First-principles data

Pd6FeTi (space group P4/mmm, No. 123), (1 1 3) surface by r²SCAN+rVV10 => surface energy 2.20 J/m²
Cu2Zr3O (space group P4132, No. 213), (1 1 0) surface by r²SCAN+rVV10 => surface energy 1.93 J/m²
Hg2Sr3 (space group P4/mbm, No. 127), (2 0 1) surface by r2SCAN => surface energy 0.51 J/m²
elpasolite caesium silver indium chloride, (1 1 1) surface by r2SCAN => surface energy 0.22 J/m²
TaI4 (space group C2/m), (21-1) surface by r²SCAN+rVV10 (remark: perhaps lowered by a distortion) => surface energy 0.29 J/m²
heazlewoodite (nickel subsulphide), (11-23) surface, spin polarisation off by r2SCAN => surface energy 0.94 J/m²
Pt7ScCa2As3 (space group I-4m2, No. 119), (1 0 5) surface by r2SCAN => surface energy 1.26 J/m²
AuRhLa2 (space group P21/m, No. 11), (1 0 -1) surface by r2SCAN => surface energy 0.86 J/m²
Cu2GaAlSe2S2 (space group C2), (20-1) surface by r2SCAN => surface energy 0.51 J/m²
Fe5B6 (space group Cmmm), (151) surface by r2SCAN => surface energy 2.07 J/m²
B2 RuZr (space group Pm-3m, No. 221), (1 1 0) surface by r2SCAN => surface energy 2.27 J/m²
Al3Pt4Pr2 (space group Cmce, No. 64), (0 1 0) surface by r2SCAN => surface energy 1.26 J/m²
AlCo3Fe2 (space group P-3m1, No. 164), (0001) surface by r2SCAN => surface energy 2.85 J/m²
HgCu2GeTe2Se2 (space group C2, No. 5), (0 0 1) surface by r2SCAN => surface energy 0.35 J/m²
Al5IrHf (space group P4/mmm, No. 123), (1 1 3) surface by r2SCAN => surface energy 1.60 J/m²
SrZn5 (space group Pnma), (001) surface by r2SCAN (remark: perhaps lowered by a distortion) => surface energy 0.99 J/m²
Ta3Ti5Ba3NaO21 (space group Cmc21, No. 36), (1 0 1) surface by r2SCAN => surface energy 1.04 J/m²
Mg2Ca2As2O (space group C2/m, No. 12), (0 0 1) surface by r2SCAN => surface energy 0.74 J/m²
Co4TaSc3 (space group P4/mmm, No. 123), (0 0 1) surface by r2SCAN => surface energy 1.97 J/m²
TeF6 (space group Pnma), (230) surface by r²SCAN+rVV10 => surface energy 0.13 J/m²
BaRh2Ga2 (space group Fddd), (101) surface by r2SCAN => surface energy 1.04 J/m²
In5Sc3 (space group Cmmm, No. 65), (1 1 1) surface by r2SCAN => surface energy 1.00 J/m²
Mn3Co3Ga2 (space group R3m), (11-20) surface by r2SCAN => surface energy 2.01 J/m²
WSr3N3 (space group P63/m, No. 176), (0001) surface by r2SCAN => surface energy 0.67 J/m²